Relaxed structures from a DFT study of these cases:
- bis(ethylcyclopentadienyl)ruthenium adsorbed on a full inhibitor layer of 3-hexyne (bound by hexyne + H* → C6H11*; 2.8 per nm²) on Cu2O(100) with 5.6 bridging OH per nm² (a model of copper's native oxide)
- the reaction Ru(EtCp)2 → C14H17Ru* + H* (by C-H scission, and then H2O leaves to the gas; Ru(EtCp)2 = bis(ethylcyclopentadienyl)ruthenium) at a full inhibitor layer of 3-hexyne (bound by hexyne + H* → C6H11*; 2.8 per nm²) on Cu2O(100) with 5.6 bridging OH per nm² (a model of copper's native oxide)
- the reaction O-[C6H11]* + Ru(EtCp)2 → O-Ru(EtCp)* + [C6H11]EtCp (Ru(EtCp)2 = bis(ethylcyclopentadienyl)ruthenium) at a full inhibitor layer of 3-hexyne (bound by hexyne + H* → C6H11*; 2.8 per nm²) on Cu2O(100) with 5.6 bridging OH per nm² (a model of copper's native oxide)
- bis(ethylcyclopentadienyl)ruthenium adsorbed on a full inhibitor layer of 3-hexyne (bound by hexyne + H* → C6H11*; 2.8 per nm²), less one molecule per cell, on Cu2O(100) with 5.6 bridging OH per nm² (a model of copper's native oxide)
- the reaction Ru(EtCp)2 → C14H17Ru* + H* (by C-H scission, and then H2O leaves to the gas; Ru(EtCp)2 = bis(ethylcyclopentadienyl)ruthenium) at a full inhibitor layer of 3-hexyne (bound by hexyne + H* → C6H11*; 2.8 per nm²), less one molecule per cell, on Cu2O(100) with 5.6 bridging OH per nm² (a model of copper's native oxide)
- the reaction O-[C6H11]* + Ru(EtCp)2 → O-Ru(EtCp)* + [C6H11]EtCp (Ru(EtCp)2 = bis(ethylcyclopentadienyl)ruthenium) at a full inhibitor layer of 3-hexyne (bound by hexyne + H* → C6H11*; 2.8 per nm²), less one molecule per cell, on Cu2O(100) with 5.6 bridging OH per nm² (a model of copper's native oxide)

They can include metastable forms and reference structures, such as a clean host or a free molecule. Learned potentials proposed many of the starting structures, and made any amorphous part.

A slab (C24Cu64H56O40), relaxed in r2SCAN+rVV10 with the first 56 atoms held:
184
Lattice="11.9648 0 0 0 11.9648 0 0 0 27.5" pbc="T T F"
H 2.984 0.804 6.008
H 8.967 0.816 6.012
H 5.975 3.802 6.002
H 11.955 3.81 6.005
H 2.991 6.791 6.003
H 8.97 6.787 6
H 5.982 9.79 6.003
H 11.963 9.783 6.015
O 5.976 2.989 6.521
O 11.957 2.994 6.521
O 2.989 5.976 6.522
O 8.971 5.975 6.521
O 5.98 8.975 6.521
O 11.962 8.967 6.53
O 2.984 11.954 6.526
O 8.966 11.963 6.525
Cu 1.565 0.014 7.71
Cu 4.402 0.014 7.711
Cu 7.549 0.019 7.711
Cu 10.384 0.017 7.71
Cu 1.411 3.013 7.706
Cu 4.558 3.011 7.706
Cu 7.394 3.013 7.707
Cu 10.54 3.014 7.707
Cu 1.57 6.001 7.706
Cu 4.406 5.999 7.708
Cu 7.552 5.999 7.706
Cu 10.388 6.001 7.708
Cu 1.416 8.988 7.714
Cu 4.563 8.997 7.706
Cu 7.397 8.995 7.708
Cu 10.542 8.988 7.713
O 5.975 0.001 8.656
O 2.984 2.989 8.651
O 8.967 2.991 8.653
O 5.98 5.982 8.652
O 11.962 5.983 8.652
O 2.992 8.972 8.655
O 8.968 8.971 8.656
O 11.957 11.963 8.655
Cu 2.983 1.487 9.713
Cu 5.978 1.505 9.71
Cu 8.969 1.488 9.714
Cu 11.959 1.503 9.708
Cu 2.985 4.491 9.708
Cu 5.98 4.481 9.716
Cu 8.97 4.493 9.71
Cu 11.96 4.482 9.714
Cu 2.989 7.469 9.715
Cu 5.978 7.486 9.708
Cu 8.969 7.469 9.718
Cu 11.961 7.485 9.71
Cu 2.986 10.476 9.71
Cu 5.977 10.463 9.717
Cu 8.969 10.476 9.71
Cu 11.958 10.46 9.715
O 2.973 0 10.811
O 0.102 2.991 10.769
O 5.926 2.991 10.778
O 2.939 5.982 10.784
O 9.004 5.979 10.793
O 0.028 8.966 10.806
O 5.953 8.968 10.8
O 8.948 11.958 10.782
Cu 10.542 2.933 11.774
Cu 7.464 2.958 11.773
Cu 7.481 5.939 11.828
Cu 4.431 5.972 11.838
Cu 7.473 8.928 11.849
Cu 7.439 11.947 11.834
Cu 10.447 11.876 11.836
Cu 4.473 0.009 11.869
Cu 4.49 2.946 11.915
Cu 1.562 3.008 11.879
Cu 1.491 5.969 11.907
Cu 10.489 5.964 11.882
Cu 10.521 8.901 11.922
Cu 4.467 9.045 11.9
Cu 1.477 9.057 11.949
Cu 1.475 11.942 11.877
O 9.006 2.901 12.759
O 5.965 0.033 12.936
O 5.948 5.912 12.852
O 8.972 8.852 12.927
O 11.929 11.826 12.912
O 3.021 2.989 13.001
O 0.006 5.947 12.973
O 2.985 9.189 13.002
Cu 9.026 4.501 13.658
Cu 8.947 1.371 13.773
Cu 11.69 1.462 13.808
Cu 6.074 4.347 13.812
Cu 11.803 4.328 13.844
Cu 6.049 7.495 13.778
Cu 6.092 10.362 13.803
Cu 8.915 10.442 13.845
Cu 6.245 1.612 13.852
Cu 3.085 4.604 13.871
Cu 8.783 7.329 13.936
Cu 0.076 7.558 13.881
Cu 2.987 7.566 13.86
Cu 11.899 10.295 13.93
Cu 2.35 1.624 14.022
Cu 3.534 10.475 14.253
O 11.528 2.895 14.988
O 8.852 5.803 14.976
O 3.071 6.088 14.988
O 6.24 8.906 14.96
O 8.926 11.923 14.955
H 4.278 0.696 15.068
O 6.254 3 15.076
O 0.137 8.915 15.163
O 1.768 0.515 15.39
H 7.112 3.159 15.508
H 8.136 11.932 15.509
H 5.497 8.867 15.58
H 0.26 2.805 15.652
C 4.019 11.77 15.663
H 0.728 6.213 15.834
H 10.918 6.105 15.963
H 6.577 6.486 15.96
C 2.643 11.748 16.003
H 2.114 3.83 16.105
C 8.338 5.327 16.149
H 10.533 10.694 16.097
H 9.699 3.751 16.171
H 4.612 4.322 16.179
H 6.057 11.372 16.154
C 3.56 6.16 16.259
H 3.324 8.224 16.338
C 11.429 8.837 16.36
C 11.84 6.298 16.515
C 8.867 4.219 16.697
H 1.45 10.156 16.713
C 5.096 11.438 16.678
C 3.898 4.824 16.846
C 7.26 6.158 16.755
H 8.476 7.945 16.783
C 10.64 9.842 16.768
C 3.678 7.346 16.885
C 2.679 3.918 17.04
H 4.946 10.447 17.121
C 2.099 10.925 17.138
C 11.812 7.657 17.206
H 7.945 10.065 17.171
H 5.338 1.52 17.333
H 7.835 1.716 17.292
H 2.99 2.913 17.332
H 11.948 5.504 17.259
H 6.674 5.554 17.449
C 7.846 7.371 17.466
H 0.422 0.246 17.596
H 0.847 7.856 17.61
H 8.639 11.626 17.606
H 9.558 1.772 17.654
H 2.915 10.419 17.657
C 5.185 0.531 17.776
H 2.007 4.317 17.802
H 4.4 4.959 17.805
H 7.062 8.031 17.836
C 8.538 10.59 17.922
C 8.576 2.111 17.993
C 8.515 3.632 18.027
H 11.136 7.617 18.061
C 9.92 9.955 18.076
C 1.28 11.775 18.109
H 8.461 7.053 18.312
C 4.165 7.563 18.287
H 4.741 8.496 18.326
H 4.261 0.563 18.359
H 7.523 3.957 18.357
H 6.012 0.33 18.46
H 1.876 0.622 18.533
H 4.869 6.777 18.573
H 9.823 8.978 18.553
H 9.22 3.996 18.788
H 10.502 10.571 18.775
H 7.987 10.58 18.866
H 0.913 11.158 18.929
H 8.379 1.67 18.972
H 2.37 8.468 19.125
H 2.463 6.722 19.341
C 3.052 7.642 19.336
H 3.463 7.794 20.337

A slab (C24Cu64H56O40), relaxed in r2SCAN+rVV10 with the first 56 atoms held:
184
Lattice="11.9648 0 0 0 11.9648 0 0 0 27.5" pbc="T T F"
H 2.984 0.804 6.008
H 8.967 0.816 6.012
H 5.975 3.802 6.002
H 11.955 3.81 6.005
H 2.991 6.791 6.003
H 8.97 6.787 6
H 5.982 9.79 6.003
H 11.963 9.783 6.015
O 5.976 2.989 6.521
O 11.957 2.994 6.521
O 2.989 5.976 6.522
O 8.971 5.975 6.521
O 5.98 8.975 6.521
O 11.962 8.967 6.53
O 2.984 11.954 6.526
O 8.966 11.963 6.525
Cu 1.565 0.014 7.71
Cu 4.402 0.014 7.711
Cu 7.549 0.019 7.711
Cu 10.384 0.017 7.71
Cu 1.411 3.013 7.706
Cu 4.558 3.011 7.706
Cu 7.394 3.013 7.707
Cu 10.54 3.014 7.707
Cu 1.57 6.001 7.706
Cu 4.406 5.999 7.708
Cu 7.552 5.999 7.706
Cu 10.388 6.001 7.708
Cu 1.416 8.988 7.714
Cu 4.563 8.997 7.706
Cu 7.397 8.995 7.708
Cu 10.542 8.988 7.713
O 5.975 0.001 8.656
O 2.984 2.989 8.651
O 8.967 2.991 8.653
O 5.98 5.982 8.652
O 11.962 5.983 8.652
O 2.992 8.972 8.655
O 8.968 8.971 8.656
O 11.957 11.963 8.655
Cu 2.983 1.487 9.713
Cu 5.978 1.505 9.71
Cu 8.969 1.488 9.714
Cu 11.959 1.503 9.708
Cu 2.985 4.491 9.708
Cu 5.98 4.481 9.716
Cu 8.97 4.493 9.71
Cu 11.96 4.482 9.714
Cu 2.989 7.469 9.715
Cu 5.978 7.486 9.708
Cu 8.969 7.469 9.718
Cu 11.961 7.485 9.71
Cu 2.986 10.476 9.71
Cu 5.977 10.463 9.717
Cu 8.969 10.476 9.71
Cu 11.958 10.46 9.715
O 2.969 0.001 10.808
O 0.095 2.991 10.772
O 5.918 2.991 10.779
O 2.903 5.982 10.783
O 9.026 5.979 10.793
O 0.028 8.967 10.806
O 5.973 8.967 10.802
O 8.951 11.958 10.779
Cu 10.536 2.942 11.778
Cu 7.46 2.96 11.774
Cu 7.495 5.947 11.815
Cu 4.406 5.989 11.822
Cu 7.437 11.929 11.815
Cu 10.444 11.89 11.839
Cu 4.48 11.955 11.848
Cu 4.472 2.941 11.91
Cu 1.552 3.01 11.885
Cu 1.467 5.969 11.925
Cu 10.492 5.965 11.908
Cu 7.495 8.915 11.859
Cu 10.532 8.896 11.935
Cu 4.478 9.047 11.894
Cu 1.481 9.072 11.943
Cu 1.472 11.963 11.873
O 9.003 2.909 12.765
O 5.942 5.941 12.806
O 8.993 8.821 12.949
O 11.927 11.867 12.912
O 5.969 11.958 12.914
O 3.007 2.993 13.009
O 11.963 5.955 13.017
O 2.991 9.202 12.992
Cu 9.016 4.51 13.672
Cu 8.888 1.36 13.752
Cu 11.668 1.486 13.833
Cu 6.193 1.605 13.791
Cu 6.015 4.381 13.77
Cu 6.047 7.485 13.785
Cu 2.962 7.574 13.841
Cu 6.09 10.326 13.798
Cu 8.848 10.417 13.844
Cu 11.767 4.337 13.884
Cu 3.067 4.614 13.87
Cu 0.107 7.578 13.903
Cu 11.948 10.329 13.913
Cu 2.333 1.636 14.044
Cu 8.771 7.298 13.957
Cu 3.552 10.498 14.233
O 8.597 11.912 14.904
H 4.292 0.736 14.981
O 11.487 2.901 15.029
O 6.131 3.006 14.998
O 8.832 5.785 15.026
O 3.029 6.104 14.985
O 6.23 8.88 14.975
O 0.192 8.962 15.161
O 1.801 0.509 15.422
H 6.965 3.162 15.479
H 5.478 8.842 15.583
C 4.082 11.819 15.609
H 0.223 2.822 15.688
H 9.191 11.91 15.662
H 0.638 6.239 15.873
H 9.387 3.547 16.009
H 6.158 11.479 15.998
C 2.724 11.772 16.006
H 2.124 3.857 16.137
H 10.833 6.225 16.069
H 10.811 10.868 16.116
H 4.614 4.362 16.172
C 8.282 5.3 16.177
C 3.557 6.198 16.238
H 6.581 6.556 16.151
H 3.323 8.264 16.286
C 11.523 8.946 16.372
C 8.63 4.068 16.6
C 11.783 6.386 16.583
H 8.585 8.021 16.62
C 5.222 11.525 16.567
C 3.911 4.874 16.842
C 3.696 7.396 16.837
C 10.82 10.011 16.795
H 1.575 10.191 16.816
C 7.352 6.241 16.867
H 5.113 10.542 17.036
C 2.695 3.971 17.067
H 5.442 1.626 17.166
C 11.854 7.763 17.236
C 2.257 10.962 17.182
H 11.88 5.607 17.344
H 8.182 10.658 17.342
H 3.011 2.975 17.382
C 8.07 7.473 17.414
C 5.35 0.643 17.638
H 7.863 2.365 17.621
H 0.913 7.914 17.6
H 3.106 10.461 17.649
H 9.156 0.121 17.734
H 0.625 0.302 17.743
H 6.84 5.717 17.675
H 2.025 4.387 17.823
H 4.428 5.026 17.79
C 8.215 3.377 17.861
H 7.361 8.16 17.879
H 11.21 7.79 18.115
C 10.158 10.194 18.127
C 8.907 11.066 18.05
H 8.811 7.177 18.161
C 4.234 7.642 18.216
H 4.821 8.568 18.21
C 1.515 11.831 18.198
H 6.23 0.48 18.264
H 4.471 0.662 18.287
H 7.369 3.882 18.335
H 10.23 2.766 18.387
H 4.938 6.854 18.496
H 2.144 0.68 18.565
H 9.888 9.226 18.553
H 10.854 10.654 18.842
C 9.374 3.26 18.854
H 8.424 11.148 19.027
H 2.47 8.578 19.086
H 1.205 11.23 19.055
H 9.703 4.25 19.179
C 3.158 7.757 19.299
H 2.568 6.839 19.353
H 9.09 2.683 19.737
H 3.603 7.938 20.28

A slab (C38Cu64H74O40Ru), relaxed in r2SCAN+rVV10 with the first 56 atoms held:
217
Lattice="11.9648 0 0 0 11.9648 0 0 0 32.5" pbc="T T F"
H 2.984 0.804 6.008
H 8.967 0.816 6.012
H 5.975 3.802 6.002
H 11.955 3.81 6.005
H 2.991 6.791 6.003
H 8.97 6.787 6
H 5.982 9.79 6.003
H 11.963 9.783 6.015
O 5.976 2.989 6.521
O 11.957 2.994 6.521
O 2.989 5.976 6.522
O 8.971 5.975 6.521
O 5.98 8.975 6.521
O 11.962 8.967 6.53
O 2.984 11.954 6.526
O 8.966 11.963 6.525
Cu 1.565 0.014 7.71
Cu 4.402 0.014 7.711
Cu 7.549 0.019 7.711
Cu 10.384 0.017 7.71
Cu 1.411 3.013 7.706
Cu 4.558 3.011 7.706
Cu 7.394 3.013 7.707
Cu 10.54 3.014 7.707
Cu 1.57 6.001 7.707
Cu 4.406 5.999 7.708
Cu 7.552 5.999 7.706
Cu 10.388 6.001 7.708
Cu 1.416 8.988 7.714
Cu 4.563 8.997 7.707
Cu 7.397 8.995 7.708
Cu 10.542 8.988 7.713
O 5.975 0.001 8.656
O 2.984 2.989 8.651
O 8.967 2.991 8.653
O 5.98 5.982 8.652
O 11.962 5.983 8.652
O 2.992 8.972 8.655
O 8.968 8.971 8.656
O 11.957 11.963 8.655
Cu 2.983 1.487 9.713
Cu 5.978 1.505 9.71
Cu 8.969 1.488 9.714
Cu 11.959 1.503 9.708
Cu 2.985 4.491 9.708
Cu 5.98 4.481 9.716
Cu 8.97 4.493 9.71
Cu 11.96 4.482 9.714
Cu 2.989 7.469 9.715
Cu 5.978 7.486 9.708
Cu 8.969 7.469 9.718
Cu 11.961 7.485 9.71
Cu 2.986 10.476 9.71
Cu 5.977 10.463 9.717
Cu 8.969 10.476 9.71
Cu 11.958 10.46 9.715
O 2.797 0.001 10.816
O 0.049 2.991 10.779
O 6.107 2.99 10.779
O 3.048 5.983 10.774
O 8.878 5.976 10.778
O 0.001 8.97 10.796
O 5.978 8.966 10.8
O 9.02 11.958 10.792
Cu 10.538 2.937 11.847
Cu 4.608 2.958 11.828
Cu 1.581 3.059 11.775
Cu 1.537 5.986 11.796
Cu 10.384 5.956 11.802
Cu 7.459 11.913 11.767
Cu 4.341 11.95 11.806
Cu 7.594 2.902 11.875
Cu 7.442 5.913 11.91
Cu 4.503 5.963 11.879
Cu 7.494 8.909 11.864
Cu 10.487 8.911 11.896
Cu 4.467 9.015 11.871
Cu 1.461 9.054 11.915
Cu 1.356 0.036 11.994
Cu 10.434 11.929 11.974
O 11.944 5.964 12.744
O 3.082 3.053 12.834
O 5.905 11.911 12.755
O 9.098 2.805 12.948
O 5.956 5.864 12.981
O 8.988 8.838 12.96
O 2.97 9.12 12.96
O 11.859 11.947 13.127
Cu 6.114 1.495 13.734
Cu 0.039 4.43 13.725
Cu 6.034 10.339 13.736
Cu 9.052 4.419 13.816
Cu 3.079 4.597 13.828
Cu 0.046 7.448 13.801
Cu 2.951 7.501 13.829
Cu 8.816 1.231 13.887
Cu 2.598 1.646 13.882
Cu 6.039 4.266 13.866
Cu 6.085 7.462 13.851
Cu 11.816 10.249 13.866
Cu 8.705 10.429 13.857
Cu 8.868 7.296 13.965
Cu 3.525 10.418 14.193
Cu 11.295 0.578 14.858
O 6.25 8.93 14.941
O 6.049 2.825 15.018
O 3.015 6.042 14.989
O 0.06 8.805 15.031
O 8.194 11.818 14.992
H 1.084 2.767 15.135
O 0.224 3.231 15.137
O 8.904 5.792 15.063
O 1.896 0.584 15.202
H 4.425 0.587 15.167
H 11.528 2.477 15.266
H 6.872 2.903 15.524
H 5.536 8.893 15.593
C 4.045 11.648 15.663
C 2.644 11.669 15.819
H 8.748 11.816 15.784
H 11.479 5.916 15.908
H 10.045 10.124 15.944
H 4.425 4.175 16.035
H 8.844 3.518 16.135
C 8.276 5.512 16.244
C 3.626 6.123 16.207
H 3.505 8.194 16.235
C 11.456 8.647 16.269
H 5.935 10.897 16.345
H 0.864 10.745 16.42
H 6.64 6.839 16.493
H 8.213 7.585 16.498
C 10.887 0.899 16.73
H 1.921 4.063 16.679
C 8.27 4.248 16.715
C 10.435 9.412 16.671
H 2.271 9.737 16.668
C 3.962 4.798 16.811
C 3.836 7.314 16.793
H 1.224 7.574 16.829
C 1.898 10.759 16.76
C 4.963 11.168 16.764
H 9.816 1.025 16.907
C 7.66 6.721 16.886
C 11.521 6.217 16.961
C 0.169 7.609 17.112
H 11.129 11.852 17.088
H 4.558 10.27 17.244
H 5.574 1.199 17.301
H 0.708 2.002 17.296
H 10.499 6.189 17.341
H 7.813 1.618 17.363
C 2.75 4.068 17.388
H 7.796 9.72 17.359
H 11.201 2.906 17.509
H 0.142 5.465 17.492
C 11.634 1.907 17.627
H 3.004 3.032 17.625
H 4.717 4.931 17.587
H 6.44 3.707 17.702
C 5.182 0.308 17.797
H 8.614 11.21 17.828
C 7.52 3.698 17.9
C 9.841 9.434 18.049
C 8.495 10.152 18.081
C 7.953 2.278 18.224
C 4.314 7.53 18.194
H 0.127 7.915 18.162
H 5.013 8.375 18.228
C 1.944 11.196 18.225
H 1.828 0.307 18.32
H 4.252 0.589 18.292
H 2.393 4.552 18.301
C 7.639 6.784 18.41
H 9.723 8.416 18.431
H 9.004 2.26 18.513
H 4.883 6.664 18.535
H 5.901 11.963 18.558
H 7.381 7.794 18.728
H 10.523 9.937 18.749
H 2.879 10.913 18.708
H 7.665 4.312 18.788
H 8.612 6.536 18.837
H 1.123 10.735 18.78
H 6.905 6.114 18.852
H 2.566 8.637 18.881
H 7.372 1.863 19.049
C 11.701 1.543 19.094
H 8.041 10.109 19.074
H 2.514 6.915 19.232
C 3.174 7.784 19.184
H 9.818 4.759 19.32
H 9.885 0.297 19.488
H 1.693 2.459 19.679
H 0.472 5.603 19.66
C 10.815 0.711 19.848
C 0.839 1.858 19.958
H 3.558 7.98 20.189
C 9.978 4.466 20.348
H 10.95 7.464 20.461
C 0.264 5.729 20.726
H 0.69 7.867 20.711
H 8.156 3.248 20.845
Ru 11.007 2.635 20.881
C 11.854 7.186 21.008
C 11.369 0.502 21.15
C 9.107 3.659 21.147
C 11.132 4.797 21.129
C 0.644 1.21 21.216
H 1.182 5.468 21.261
H 10.932 11.874 21.938
H 1.313 1.245 22.063
H 11.656 7.337 22.071
C 9.72 3.485 22.425
C 10.964 4.186 22.413
H 11.667 4.248 23.23
H 9.314 2.922 23.251

A slab (C38Cu64H74O40Ru), relaxed in r2SCAN+rVV10 with the first 56 atoms held:
217
Lattice="11.9648 0 0 0 11.9648 0 0 0 32.5" pbc="T T F"
H 2.984 0.804 6.008
H 8.967 0.816 6.012
H 5.975 3.802 6.002
H 11.955 3.81 6.005
H 2.991 6.791 6.003
H 8.97 6.787 6
H 5.982 9.79 6.003
H 11.963 9.783 6.015
O 5.976 2.989 6.521
O 11.957 2.994 6.521
O 2.989 5.976 6.522
O 8.971 5.975 6.521
O 5.98 8.975 6.521
O 11.962 8.967 6.53
O 2.984 11.954 6.526
O 8.966 11.963 6.525
Cu 1.565 0.014 7.71
Cu 4.402 0.014 7.711
Cu 7.549 0.019 7.711
Cu 10.384 0.017 7.71
Cu 1.411 3.013 7.706
Cu 4.558 3.011 7.706
Cu 7.394 3.013 7.707
Cu 10.54 3.014 7.707
Cu 1.57 6.001 7.707
Cu 4.406 5.999 7.708
Cu 7.552 5.999 7.706
Cu 10.388 6.001 7.708
Cu 1.416 8.988 7.714
Cu 4.563 8.997 7.707
Cu 7.397 8.995 7.708
Cu 10.542 8.988 7.713
O 5.975 0.001 8.656
O 2.984 2.989 8.651
O 8.967 2.991 8.653
O 5.98 5.982 8.652
O 11.962 5.983 8.652
O 2.992 8.972 8.655
O 8.968 8.971 8.656
O 11.957 11.963 8.655
Cu 2.983 1.487 9.713
Cu 5.978 1.505 9.71
Cu 8.969 1.488 9.714
Cu 11.959 1.503 9.708
Cu 2.985 4.491 9.708
Cu 5.98 4.481 9.716
Cu 8.97 4.493 9.71
Cu 11.96 4.482 9.714
Cu 2.989 7.469 9.715
Cu 5.978 7.486 9.708
Cu 8.969 7.469 9.718
Cu 11.961 7.485 9.71
Cu 2.986 10.476 9.71
Cu 5.977 10.463 9.717
Cu 8.969 10.476 9.71
Cu 11.958 10.46 9.715
O 2.796 0 10.823
O 0.053 2.992 10.781
O 6.119 2.99 10.775
O 3.07 5.983 10.772
O 8.899 5.977 10.776
O 0.005 8.971 10.793
O 5.943 8.966 10.799
O 9.013 11.956 10.798
Cu 4.627 2.932 11.825
Cu 1.587 3.027 11.776
Cu 1.56 5.948 11.79
Cu 10.414 5.911 11.787
Cu 7.463 8.916 11.85
Cu 4.338 11.943 11.821
Cu 7.452 11.905 11.782
Cu 7.601 2.879 11.868
Cu 10.55 2.904 11.856
Cu 4.525 5.94 11.874
Cu 7.46 5.903 11.901
Cu 10.474 8.922 11.866
Cu 4.439 9.02 11.877
Cu 1.452 9.053 11.925
Cu 1.353 0.06 12.005
Cu 10.437 11.955 11.977
O 0.005 5.876 12.735
O 3.097 2.999 12.819
O 5.899 11.903 12.781
O 9.098 2.751 12.94
O 8.969 8.85 12.919
O 5.978 5.839 12.975
O 2.951 9.113 12.98
O 11.855 0.051 13.147
Cu 0 7.437 13.69
Cu 6.115 1.485 13.765
Cu 0.152 4.426 13.831
Cu 9.116 4.378 13.774
Cu 3.083 4.554 13.793
Cu 6.085 7.437 13.846
Cu 2.946 7.484 13.829
Cu 6.012 10.327 13.757
Cu 8.815 1.197 13.909
Cu 2.607 1.632 13.913
Cu 6.089 4.26 13.887
Cu 8.921 7.294 13.903
Cu 11.724 10.325 13.883
Cu 8.707 10.405 13.871
Cu 3.499 10.395 14.23
Cu 11.307 0.744 14.852
O 11.852 8.794 14.935
O 6.198 8.899 14.948
O 6.101 2.829 15.04
O 9.049 5.787 14.976
O 3.027 5.998 14.952
O 8.204 11.783 15.013
O 1.894 0.597 15.241
H 4.436 0.508 15.301
H 1.262 2.903 15.335
O 0.391 3.342 15.332
H 11.708 2.57 15.471
H 6.922 2.863 15.552
H 5.46 8.844 15.572
C 3.998 11.569 15.747
C 2.592 11.631 15.84
H 8.739 11.759 15.818
H 4.116 4.012 15.986
H 11.541 6.434 15.96
H 9.308 3.587 16.088
H 10.299 10.279 16.09
C 8.596 5.518 16.246
C 3.578 6.053 16.198
H 7.03 6.904 16.234
C 11.312 8.518 16.17
H 3.405 8.12 16.284
H 0.768 10.706 16.289
H 5.815 10.69 16.48
H 0.978 7.265 16.582
H 8.585 7.573 16.608
H 2.145 9.686 16.644
C 10.789 1.136 16.698
C 11.85 7.21 16.679
C 10.484 9.413 16.728
C 1.774 10.711 16.708
H 9.72 1.377 16.771
C 8.79 4.286 16.753
C 3.903 4.716 16.799
C 7.931 6.722 16.838
C 3.732 7.23 16.828
C 4.843 11.002 16.868
H 10.881 0.093 17.041
H 1.819 4.209 17.172
H 7.814 9.651 17.249
H 4.368 10.116 17.301
H 7.62 1.853 17.389
H 4.83 4.79 17.374
H 5.548 0.972 17.485
H 0.644 2.005 17.543
C 11.533 2.003 17.744
H 11.224 3.048 17.651
H 6.404 3.084 17.734
C 2.782 4.168 17.685
H 8.541 11.189 17.716
C 5.086 0.097 17.942
H 2.981 3.127 17.957
C 8.45 10.135 17.995
C 7.358 2.67 18.07
C 8.449 3.735 18.101
C 11.487 6.742 18.077
C 9.825 9.473 18.074
H 1.546 0.264 18.232
H 10.422 6.531 18.16
C 1.704 11.156 18.167
H 0.051 5.809 18.287
C 7.553 6.75 18.31
C 4.138 7.412 18.255
H 4.899 8.197 18.333
H 4.155 0.423 18.408
H 9.344 3.288 18.543
H 9.724 8.484 18.517
H 2.691 4.747 18.606
H 6.79 6.011 18.553
H 4.607 6.501 18.634
H 7.142 7.731 18.552
H 0.865 10.671 18.671
H 2.614 10.915 18.717
H 5.755 11.693 18.723
H 8.153 4.521 18.787
H 11.766 7.468 18.844
H 2.43 8.656 18.783
H 10.442 10.057 18.772
H 8.408 6.583 18.968
H 7.943 10.107 18.962
H 7.209 2.228 19.059
H 9.249 0.767 19.24
C 11.358 1.51 19.163
H 2.238 6.962 19.208
C 2.959 7.78 19.16
C 10.208 0.866 19.724
H 10.267 5.132 19.897
H 1.438 1.805 20.025
C 0.436 1.416 20.145
H 3.295 8.002 20.176
H 1.021 5.141 20.444
C 10.272 4.614 20.844
C 10.548 0.348 21.014
H 8.172 3.842 21.034
Ru 10.771 2.507 21.063
C 11.913 0.686 21.274
C 9.167 3.931 21.442
C 0.778 5.132 21.51
H 0.069 7.185 21.539
C 11.409 4.487 21.706
H 9.89 11.768 21.674
H 1.783 7.017 21.935
H 1.548 4.531 22.003
C 0.799 6.561 22.058
H 0.507 0.44 22.165
C 9.614 3.381 22.684
C 10.991 3.727 22.846
H 0.548 6.571 23.12
H 9.018 2.8 23.371
H 11.622 3.45 23.679
